DFT results

Within r2SCAN+U, ZnMnGeO₄ (Pnma) is found to have a shear modulus of 47.7 GPa, a Young's modulus of 127 GPa, a Poisson ratio of 0.33, a density of 5.19 g/cm³, a hydrostatic bulk modulus of 125 GPa and a universal anisotropy index of 0.42. Within r2SCAN, Au2InGa2 (P63/mmc) is found to have a shear modulus of 23.1 GPa, a Young's modulus of 63.9 GPa, a Poisson ratio of 0.38, a density of 10.7 g/cm³, a hydrostatic bulk modulus of 89.9 GPa and a universal anisotropy index of 1.3. FeCoPd₂P₂ (iron cobalt palladium phosphide) (P4̄m2) was studied in r2SCAN, where its shear modulus equals 64.8 GPa, its Young's modulus equals 175 GPa, its Poisson ratio equals 0.35, its density equals 8.61 g/cm³, its hydrostatic bulk modulus equals 191 GPa and its universal anisotropy index equals 1.2. Mg₉Si₅ (magnesium silicide) (R32) was studied in r2SCAN, where its shear modulus equals 41.1 GPa, its Young's modulus equals 101 GPa, its Poisson ratio equals 0.23, its density equals 2.19 g/cm³, its hydrostatic bulk modulus equals 61.2 GPa and its universal anisotropy index equals 0.67. the V-Au-Al compound V₆AuAl (Pm3̄) was studied in r2SCAN, where its shear modulus equals 77.2 GPa, its Young's modulus equals 196 GPa, its Poisson ratio equals 0.27, its density equals 7.71 g/cm³, its hydrostatic bulk modulus equals 141 GPa and its universal anisotropy index equals 0.18. Within r2SCAN, La₂MgNi₄Si₃ (lanthanum magnesium nickel silicide) (P4̄m2) is found to have a shear modulus of 45.0 GPa, a Young's modulus of 119 GPa, a Poisson ratio of 0.33, a density of 6.18 g/cm³, a hydrostatic bulk modulus of 115 GPa and a universal anisotropy index of 0.62. Within r2SCAN, Ti₃InO (titanium indium oxide) (Pm3̄m) is found to have a shear modulus of 83.0 GPa, a Young's modulus of 208 GPa, a Poisson ratio of 0.25, a density of 6.14 g/cm³, a hydrostatic bulk modulus of 138 GPa and a universal anisotropy index of 0.00. SrNiPd2In4 (R-3m) was studied in r2SCAN, where its shear modulus equals 28.9 GPa, its Young's modulus equals 75.6 GPa, its Poisson ratio equals 0.31, its density equals 7.81 g/cm³, its hydrostatic bulk modulus equals 61.4 GPa and its universal anisotropy index equals 2.0. La₆SbSe₃S₂ (C2/m) was studied in r2SCAN+rVV10, where its shear modulus equals 38.5 GPa, its Young's modulus equals 98.4 GPa, its Poisson ratio equals 0.28, its density equals 6.15 g/cm³, its hydrostatic bulk modulus equals 74.1 GPa and its universal anisotropy index equals 2.3. Ta₉NbSeS₃ (P4mm) was studied in r2SCAN+rVV10, where its shear modulus equals 58.4 GPa, its Young's modulus equals 148 GPa, its Poisson ratio equals 0.27, its density equals 12.9 g/cm³, its hydrostatic bulk modulus equals 92.8 GPa and its universal anisotropy index equals 1.6. Within r2SCAN, the La-Rh-Ir-Sn compound La₃RhIr₂Sn₃ (P6̄2m) is found to have a shear modulus of 39.0 GPa, a Young's modulus of 104 GPa, a Poisson ratio of 0.34, a density of 10.1 g/cm³, a hydrostatic bulk modulus of 108 GPa and a universal anisotropy index of 0.16. C6H15N3OP2 (P-3) was studied in r2SCAN+rVV10, where its shear modulus equals 6.9 GPa, its Young's modulus equals 17.5 GPa, its Poisson ratio equals 0.27, its density equals 1.47 g/cm³, its hydrostatic bulk modulus equals 12.3 GPa and its universal anisotropy index equals 0.55.